Formula  Case  Method  Remark  BE(C 1s) relative to E_vac of the surface prior to adsorption (single-line experimental calibration) [eV]
(101) face of alpha-cristobalite SiO2 carrying 4.9 hydroxyls per square nanometre as single silanols  C atom (in C2H8NSi; bonded to 3 H and N; one of 2 alike) of the adsorbed product of the step O-SiH(NMe2)2* → O-SiH2(NMe2)* + MeN=CH2 (earlier: SiH(NMe2)3 binds at O-H and loses NMe2 as HNMe2), adsorbed at a surface density of 0.61 × 10¹⁴ per cm²  PBEsol ΔSCF on r2SCAN+rVV10 geometries  its lab check passed, but had no case like this; the product may have lower forms  291.34